First-principles data

CrMn2Ni (space group Fm-3m) (+1.2% biaxial strain in the (001) plane) was studied in LDA (remark: doubtful), where its total magnetic moment per atom equals 0.92 μB per atom.
SrCr2C2 (space group I4/mmm) was studied in WC, where its total magnetic moment per atom equals 0.00 μB per atom.